Cu3Ag3O2 (space group P1) / HSE06 hybrid DFT / mixing enthalpy with respect to P-31m Ag3O and P-31m Cu3O 20.58 meV atom⁻¹